Calculated properties

Compound  Space group  System  Functional  Remark  Result
Zn3HgW2O8  P1  -1.2% uniaxial strain along [001]  LC-ωPBE  -  calculated minimum vertical band gap 6.383 eV
Sc4AuZn3  P4/mmm  -  PBEsol  without LO-TO splitting  highest Γ-point phonon frequency 244 cm⁻¹
Ti<sub>2</sub>SiC  P4/mmm  ε_[100] = -0.5%, uniaxial  LDA  without LO-TO splitting  highest Γ-point phonon frequency 564 cm⁻¹
Mg<sub>2</sub>SbH  P4/nmm  -  r2SCAN  -  E<sub>f</sub> -0.25 eV atom⁻¹